Computed values

amorphous SiO2 with 4.1 OH per 100 Å² of surface, Mo(CO)6 adsorbed on a full inhibitor layer of butyl(dimethylamino)dimethylsilane (bound by SiMe2(nBu)(NMe2) + H* → SiC6H15* + C2H7N; 2.1 per nm²), less one molecule per cell,, in-plane cell area 1.45 nm², pressure of the gas 10 Pa by transition-state theory on r²SCAN+rVV10 (remark: not checked against measurements; one patch of a glass that a learned potential made; the slab has a lower form; with estimated vibrations) => log10 θ_eq of the intact molecule at 250 °C, neglecting reactions -7.7
bare TiN(100) surface, methanethiol adsorbed, in-plane cell area 1.16 nm², pressure of the gas 10 Pa by transition-state theory on rev-vdW-DF2//r²SCAN+rVV10 (remark: not checked against measurements) => log10 θ_eq of the intact molecule at 250 °C, neglecting reactions -5.7
non-crystalline Si3N4 with 4.3 surface NH2 and 4.3 surface NH per square nanometer, bis(tert-butylimido)bis(dimethylamido)molybdenum adsorbed on a full inhibitor layer of acetic acid (bound by AcOH + NH2* → C2H3O2* + NH3; 4.3 per nm²), in-plane cell area 1.16 nm², pressure of the gas 10 Pa by transition-state theory on rev-vdW-DF2//r²SCAN+rVV10 (remark: not checked against measurements; crowded by its periodic images; one patch of a glass that a learned potential made; the slab has a lower form; with estimated vibrations) => log10 θ_eq of the intact molecule at 250 °C, neglecting reactions -8.9
bare Cu(111) surface, HfI4 adsorbed on a full inhibitor layer of butanethiol (bound by BuSH → C4H9S* + ½ H2; 6.1 per nm²), less one molecule per cell,, in-plane cell area 1.48 nm², pressure of the gas 10 Pa by transition-state theory on r²SCAN+rVV10 (remark: not checked against measurements; with estimated vibrations) => log10 θ_eq of the intact molecule at 250 °C, neglecting reactions -8.6
amorphous Al2O3 with 7.2 F per nm², MoO2Cl2 adsorbed on a full inhibitor layer of aniline (bound by aniline → aniline*; 0.9 per nm²), 1.11 nm² cell, gas at 10 Pa by transition-state theory on r²SCAN+rVV10 (remark: not checked against measurements; one patch of a glass that a learned potential made; the slab has a lower form; with estimated vibrations) => log10 θ_eq of the intact molecule at 400 °C, neglecting reactions -6.0
hydroxylated monoclinic HfO2(-111), with 2.3 terminal OH and 2.3 bridging OH per nm², aniline adsorbed, 1.31 nm² cell, gas at 10 Pa by transition-state theory on rev-vdW-DF2//r²SCAN+rVV10 (remark: not checked against measurements) => log10 θ_eq of the intact molecule at 250 °C, neglecting reactions -0.8
bare W(110) surface, (cyclopentadienyl)tris(dimethylamido)hafnium adsorbed on a full inhibitor layer of butanethiol (bound by BuSH → C4H9* + S* + ½ H2; 2.7 per nm²), less one molecule per cell,, in-plane cell area 1.48 nm², pressure of the gas 10 Pa by transition-state theory on optB88-vdW//r²SCAN+rVV10 (remark: not checked against measurements; with estimated vibrations) => log10 θ_eq of the intact molecule at 250 °C, neglecting reactions -6.9
bare Ru(0001) surface, (cyclopentadienyl)tris(dimethylamido)hafnium adsorbed on a full inhibitor layer of acetic acid (bound by AcOH → C2H3O2* + ½ H2; 7.6 per nm²), in-plane cell area 1.57 nm², pressure of the gas 10 Pa by transition-state theory on r²SCAN+rVV10 (remark: not checked against measurements; with estimated vibrations) => log10 θ_eq of the intact molecule at 250 °C, neglecting reactions -10.4
bare Mo(110) surface, MoO2Br2 adsorbed on a full inhibitor layer of aniline (bound by aniline → C6H6N* + ½ H2; 2.6 per nm²), less one molecule per cell,, in-plane cell area 1.54 nm², pressure of the gas 10 Pa by transition-state theory on r²SCAN+rVV10 (remark: not checked against measurements; with estimated vibrations) => log10 θ_eq of the intact molecule at 400 °C, neglecting reactions 0.0
Si(100)-2×1:H, with a single H on every dimer atom, GeH4 adsorbed, in-plane cell area 1.18 nm², pressure of the gas 10 Pa by transition-state theory on rev-vdW-DF2//r²SCAN+rVV10 (remark: not checked against measurements) => log10 θ_eq of the intact molecule at 250 °C, neglecting reactions -8.8
hydroxylated monoclinic ZrO2(-111), with 4.5 bridging OH per nm², tetrakis(dimethylamido)hafnium adsorbed on a full inhibitor layer of butylphosphonic acid (bound by BuPO3H2 + OH* → PC4H10O3* + H2O; 4.5 per nm²), 1.33 nm² cell, gas at 10 Pa by transition-state theory on rev-vdW-DF2//r²SCAN+rVV10 (remark: not checked against measurements; the reference layer relaxed to a lower form; with estimated vibrations) => log10 θ_eq of the intact molecule at 250 °C, neglecting reactions -10.1
OH-terminated wz-CoO(0001), 5.7 bridge-bonded OH per nm², a model for cobalt's native oxide, HfCl4 adsorbed on a full inhibitor layer of acetic acid (bound by AcOH + OH* → C2H3O2* + H2O; 5.7 per nm²), in-plane cell area 1.40 nm², pressure of the gas 10 Pa by transition-state theory on HSE06-D3(BJ)//r²SCAN+rVV10 (remark: not checked against measurements; with estimated vibrations) => log10 θ_eq of the intact molecule at 250 °C, neglecting reactions -9.0
AlN(0001) with 3/4 ML NH2 and 1/4 ML NH3 on the top-layer Al atoms, butanethiol adsorbed, in-plane cell area 1.00 nm², pressure of the gas 10 Pa by transition-state theory on optB88-vdW//r²SCAN+rVV10 (remark: not checked against measurements; the polar slab has an unscreened field) => log10 θ_eq of the intact molecule at 250 °C, neglecting reactions -7.4
Cu2O(100) with 5.6 bridging OH per nm² (a model of copper's native oxide), H2O adsorbed on a full inhibitor layer of butanethiol (bound by BuSH + OH* → C4H9S* + H2O; 5.6 per nm²), 1.43 nm² cell, gas at 10 Pa by transition-state theory on rev-vdW-DF2//r²SCAN+rVV10 (remark: r2SCAN+rVV10 missed its lab check on layers' densities and losses) => log10 θ_eq of the intact molecule at 250 °C, neglecting reactions -8.3